Simulation summary

When an O atom (bonded to 3 In and 1 Ga; to 2 In and 1 Ga without the defect; 3.26 Å from the defect) at interstitial H (charge -1; as a hydroxyl; nearest metals In at 2.7 Å, In at 2.8 Å, In at 2.8 Å, In at 3.0 Å and In at 3.0 Å) in amorphous phase of In-Ga-Zn-O with 10:1:1 cation stoichiometry is calculated with LAK on r2SCAN geometries (remark: such values missed their lab check; a learned potential made the glass; metals trap two of the electrons, and in HSE06 such forms are almost never as stable as charge +1; includes a lasting rearrangement of the glass), the nuclear quadrupole coupling constant C_Q of ¹⁷O is 2.63 MHz.
We ran LAK on r2SCAN geometries on an O atom (bonded to 1 Ga and 2 Zn; 3.01 Å from the defect) at interstitial H (charge +1; as a hydroxyl; nearest metals Zn at 2.4 Å, In at 2.5 Å, Zn at 2.6 Å, Ga at 2.8 Å and Zn at 3.5 Å) in amorphous phase of In-Ga-Zn-O with 1:3:2 cation stoichiometry (remark: such values missed their lab check; a learned potential made the glass) and found that its nuclear quadrupole coupling constant C_Q of ¹⁷O is 4.35 MHz.
We ran LAK on r2SCAN geometries on an O atom (bonded to 3 In and 1 Zn; 2.64 Å from the defect) at interstitial H (charge +1; as a hydroxyl; nearest metals In at 2.6 Å, Zn at 2.7 Å, In at 2.8 Å, In at 2.8 Å and Ga at 2.9 Å) in amorphous phase of In-Ga-Zn-O with 5:1:6 cation stoichiometry (remark: such values missed their lab check; a learned potential made the glass) and found that its nuclear quadrupole coupling constant C_Q of ¹⁷O is -3.19 MHz.
We ran HSE06 on r2SCAN geometries on an O atom (bonded to 1 Ga and 3 Zn at 1.84 to 2.15 Å) in amorphous oxide of Ga and Zn in the atomic ratio 1:5 (pristine, quenched model 4) (remark: such values missed their lab check; a learned potential made the glass) and found that its nuclear quadrupole coupling constant C_Q of ¹⁷O is -2.83 MHz.
We ran LAK on r2SCAN geometries on an O atom (bonded to 2 In, 1 Ga and 1 Zn; to 2 In, 1 Ga and 2 Zn without the defect; 3.42 Å from the defect) at interstitial H (charge -1; as H on metal; nearest metals Zn at 1.6 Å, In at 1.9 Å, Zn at 2.4 Å, Zn at 2.5 Å and Ga at 2.9 Å) in amorphous phase of In-Ga-Zn-O with 2:1:3 cation stoichiometry (remark: such values missed their lab check; a learned potential made the glass; usually not the lowest form at this charge) and found that its nuclear quadrupole coupling constant C_Q of ¹⁷O is 2.48 MHz.
We ran r2SCAN on an O atom (bonded to 1 Ga and 2 Zn; 3.40 Å from the defect) at an O vacancy with one H 2.6 Å away (charge -1; as H on metal; the missing O was bonded to 3 Ga; the metals nearest to the vacant site are Ga at 1.4 Å, Ga at 1.6 Å, Ga at 2.2 Å, Ga at 3.4 Å and Zn at 3.4 Å) in amorphous oxide of Ga and Zn in the atomic ratio 2:1 (remark: such values missed their lab check; a learned potential made the glass; metals trap two of the electrons) and found that its nuclear quadrupole coupling constant C_Q of ¹⁷O is -3.92 MHz and its electric field gradient asymmetry parameter is 0.80.
We ran r2SCAN on an O atom (bonded to 3 In and 1 Zn at 1.90 to 2.22 Å) in amorphous oxide of In and Zn in the atomic ratio 5:1 (pristine, quenched model 6) (remark: such values missed their lab check; a learned potential made the glass) and found that its nuclear quadrupole coupling constant C_Q of ¹⁷O is -2.37 MHz and its electric field gradient asymmetry parameter is 0.01.
We ran LAK on r2SCAN geometries on an O atom (bonded to 1 Ga and 2 Zn; 2.83 Å from the defect) at interstitial H (charge +1; as a hydroxyl; nearest metals Zn at 2.3 Å, Zn at 2.4 Å, Ga at 2.5 Å, Zn at 2.5 Å and Zn at 2.5 Å) in amorphous oxide of Ga and Zn in the atomic ratio 1:2 (remark: such values missed their lab check; a learned potential made the glass) and found that its nuclear quadrupole coupling constant C_Q of ¹⁷O is 4.91 MHz.
We ran HSE06 on r2SCAN geometries on an O atom (bonded to 1 In, 1 Ga and 2 Zn at 1.89 to 2.15 Å) in amorphous phase of In-Ga-Zn-O with 2:3:1 cation stoichiometry (pristine, quenched model 8) (remark: such values missed their lab check; a learned potential made the glass) and found that its nuclear quadrupole coupling constant C_Q of ¹⁷O is -2.74 MHz.
When an O atom (bonded to 2 In and 2 Ga; 3.70 Å from the defect) at interstitial H (charge -1; as a hydroxyl; nearest metals Ga at 2.4 Å, Ga at 2.5 Å, Ga at 2.6 Å, Ga at 2.6 Å and In at 2.8 Å) in amorphous oxide of In and Ga in the atomic ratio 1:2 is calculated with r2SCAN (remark: such values missed their lab check; a learned potential made the glass; metals trap two of the electrons, and in HSE06 such forms are almost never as stable as charge +1; includes a lasting rearrangement of the glass), the nuclear quadrupole coupling constant C_Q of ¹⁷O is -2.74 MHz and the electric field gradient asymmetry parameter is 0.52.
We ran LAK on r2SCAN geometries on an O atom (bonded to 1 In and 3 Zn; 3.35 Å from the defect) at interstitial H (charge -1; as H on metal; nearest metals Zn at 1.6 Å, In at 1.9 Å, Ga at 3.4 Å, Zn at 3.5 Å and Zn at 3.5 Å) in amorphous phase of In-Ga-Zn-O with 2:1:2 cation stoichiometry (remark: such values missed their lab check; a learned potential made the glass; usually not the lowest form at this charge; the sign means little, as η is near 1) and found that its nuclear quadrupole coupling constant C_Q of ¹⁷O is -3.06 MHz.
We ran HSE06 on r2SCAN geometries on an O atom (bonded to 2 In and 2 Ga at 1.85 to 2.20 Å) in amorphous phase of In-Ga-Zn-O with 1:4:1 cation stoichiometry (pristine, quenched model 6) (remark: such values missed their lab check; a learned potential made the glass) and found that its nuclear quadrupole coupling constant C_Q of ¹⁷O is 3.75 MHz.